DFT results

Task: estimate the r2SCAN+rVV10 result for Rb3Sc2PuS6 (C2/m).
Answer: S 3p electron count per atom (filled states) 4.9 and S 3p-band center vs. VBM (occupied states) -2.88 eV

Task: estimate the r2SCAN+rVV10 result for Ca8Bi5S (I-4).
Answer: Bi 6s electron count per atom (filled states) 1.8, DOS-weighted average of E − E<sub>F</sub> over occupied Bi 6s states -10.02 eV, Bi 6p electron count per atom (filled states) 4.8, DOS-weighted average of E − E<sub>F</sub> over occupied Bi 6p states -1.40 eV, S 3p electron count per atom (filled states) 5.4 and DOS-weighted average of E − E<sub>F</sub> over occupied S 3p states -3.16 eV